First-principles data

[r²SCAN+rVV10] tetragonal ordered Mg0.5Zn0.5Se (#115), substitutional rhenium on the zinc site (Re_Zn), alloy with an ordered atomic arrangement: nearest-neighbour distance dNN of Re (neighbour: Se), charge +1 = 2.43 Å, off-center displacement of Re (charge state +1) = 0.01 Å, nearest-neighbour distance dNN of Re (neighbour: Se), charge 0 = 2.44 Å, off-center displacement of Re (charge state 0) = 0.10 Å, nearest-neighbour distance dNN of Re (neighbour: Se), charge -1 = 2.52 Å, off-center displacement of Re (charge state -1) = 0.68 Å